Simulation summary

harmonic transition-state theory on RPBE//rev-vdW-DF2 run on reaction N2H4* → 2 NH2* on Ru(10-15) precovered with 2.2 tmm per nm², 1.35 nm² cell, tmm: trimethylenemethane (remark: the layer rearranges into a lower form than its reference; the layer has a lower arrangement that the search missed; counts from the reactant's rearranged layer; the search may have missed a lower arrangement of the layer) finished: log10 of the forward rate constant in s⁻¹ (200 °C) = 9.0, log10 of the forward rate constant in s⁻¹ (300 °C) = 9.7, log10 of the forward rate constant in s⁻¹ (400 °C) = 10.3